{"compound": "cubic diamond (C)", "system": "vacancy paired with a vacancy, charge 0, spin 1, about C2 symmetry, nucleus: C with 3 C at 1.49 to 1.51 Å, with the most spin, mean of 2 alike", "method": "HSE06", "remark": "the ground state is unsure; may be spin-contaminated", "smallest-magnitude principal component of the carbon-13 HFC tensor [MHz]": 78.1, "intermediate-magnitude principal value of the ¹³C hyperfine tensor [MHz]": 78.7, "principal ¹³C hyperfine coupling constant of largest magnitude [MHz]": 170, "core-polarization contribution to the ¹³C isotropic hyperfine coupling constant [MHz]": -34.7}
{"compound": "4H-SiC", "system": "interstitial Co atom, 4H polytype, charge 0, spin 1/2, about Cs symmetry, nucleus: C with 4 Si at 1.81 to 1.95 Å and 1 Co at 1.98 Å, 1.98 Å from the atom with the most spin", "method": "HSE06", "remark": "this charge is never the stable one", "smallest-magnitude principal component of the carbon-13 HFC tensor [MHz]": -2.03, "intermediate-magnitude principal value of the ¹³C hyperfine tensor [MHz]": -7.41, "principal ¹³C hyperfine coupling constant of largest magnitude [MHz]": -9.49, "core-polarization contribution to the ¹³C isotropic hyperfine coupling constant [MHz]": -0.15}